Tl2CoVCl6 in Pc / r²SCAN+U+rVV10 / highest magnetic moment on any atom 2.65 μ_B / magnetization 0.00 T / energy of the lowest non-ferromagnetic order relative to the ferromagnetic state -69 meV per magnetic atom
Mg2FeTaO6 in R3 / r²SCAN+U / highest magnetic moment on any atom 3.95 μ_B / magnetization 0.00 T / energy of the lowest non-ferromagnetic order relative to the ferromagnetic state -6 meV per magnetic atom
cubic Sr$_{2}$AlRuO$_{6}$ in No. 225 / r²SCAN+rVV10 / highest magnetic moment on any atom 1.48 μ_B / magnetization 0.00 T / energy of the lowest non-ferromagnetic order relative to the ferromagnetic state -85 meV per magnetic atom
tetragonal Na$_{3}$Mn$_{2}$Co$_{2}$P$_{4}$ in No. 107 / r2SCAN / highest magnetic moment on any atom 3.51 μ_B / magnetization 0.09 T / unsigned degree of spin polarisation at E$_{F}$ 2 % / energy of the lowest non-ferromagnetic order relative to the ferromagnetic state -181 meV per magnetic atom
orthorhombic GdPdP in No. 62 / r2SCAN / highest magnetic moment on any atom 7.02 μ_B / magnetization 1.48 T / unsigned degree of spin polarisation at E$_{F}$ 49 % / energy of the lowest non-ferromagnetic order relative to the ferromagnetic state 2 meV per magnetic atom
BaSmMn2O5 in P4/mmm / r2SCAN (remark: 4f moments left out) / highest magnetic moment on any atom 3.60 μ_B / magnetization 0.00 T / unsigned degree of spin polarisation at E$_{F}$ 0.0 % / energy of the lowest non-ferromagnetic order relative to the ferromagnetic state -136 meV per magnetic atom
monoclinic EuS$_{2}$O$_{3}$ in No. 12 / r²SCAN+rVV10 (remark: the magnetic order is undecided) / highest magnetic moment on any atom 6.74 μ_B / magnetization 0.82 T / energy of the lowest non-ferromagnetic order relative to the ferromagnetic state 0.0 meV per magnetic atom
hexagonal MnNbBr$_{4}$ in No. 186 / r²SCAN+U+rVV10 / highest magnetic moment on any atom 4.32 μ_B / magnetization 0.00 T / energy of the lowest non-ferromagnetic order relative to the ferromagnetic state -63.1 meV per magnetic atom
orthorhombic EuBiSb in No. 63 / r²SCAN+rVV10 / highest magnetic moment on any atom 6.84 μ_B / magnetization 0.00 T / unsigned degree of spin polarisation at E$_{F}$ 0.0 % / energy of the lowest non-ferromagnetic order relative to the ferromagnetic state -6 meV per magnetic atom
tetragonal Ba$_{4}$Nb$_{2}$WMoO$_{12}$ in No. 141 / r2SCAN / highest magnetic moment on any atom 1.30 μ_B / magnetization 0.00 T / unsigned degree of spin polarisation at E$_{F}$ 0.0 %
hexagonal Cr$_{3}$Mn$_{3}$BP$_{2}$ in No. 189 / PBE / highest magnetic moment on any atom 2.46 μ_B / magnetization 0.68 T / unsigned degree of spin polarisation at E$_{F}$ 56 % / energy of the lowest non-ferromagnetic order relative to the ferromagnetic state 81 meV per magnetic atom
monoclinic Na$_{3}$NiMn$_{2}$O$_{6}$ in No. 5 / PBE / highest magnetic moment on any atom 3.11 μ_B / magnetization 0.00 T / energy of the lowest non-ferromagnetic order relative to the ferromagnetic state -38.7 meV per magnetic atom